According to r2SCAN+rVV10//rev-vdW-DF2, the reaction of adsorbed SiH4 with adsorbed F to form adsorbed SiH3 and adsorbed HF on the Si-terminated (111) surface of TiSi2 in the C54 structure (remark: the same calculation in rev-vdW-DF2 missed its lab check; a pose with a barely broken bond is lower; the barrier may be far too high, as the path may not begin at the reactant's lowest pose) has a reaction barrier referenced to the separately adsorbed reactants of 1.45 eV.

According to r2SCAN+rVV10, polar orthorhombic (Pca21) HfO2 with V on 12.5% of the cation sites and compensating vacancies on 3.12% of the cation sites (stress-free, one quasi-random Hf27V4O64 cell) has a V per cation of 33.09 Å³ and a ⟨δ_polar⟩ of the anions from fluorite sites of 0.211 Å.

According to PBE0-D3(BJ)//ωB97X-D3(BJ), the gas-phase reaction Hf(CH3O)3Cp + SiH3OH → Hf(OSiH3)(CH3O)2Cp + CH3OH (second reactant: a molecular model of a lone silanol, in its smallest model; surface modeled: silica) (remark: not checked against measurements; the saddle lies below the separated products) has an activation enthalpy ΔH‡ at 298 K for the singlet pathway from isolated reactants of -28.4 kJ/mol.

At the rev-vdW-DF2 level, CH3OH* + F* → CH3O* + HF* over Ir(111) at an F precoverage of 11.6 per nm² (1.03 nm² cell) (remark: this method missed its lab check on clean surfaces' barriers; only an estimate, as no saddle converged) shows a reaction barrier referenced to the separately adsorbed reactants of 0.49 eV and a ΔEa,app (covered − clean), with gas-phase reference states of -0.85 eV.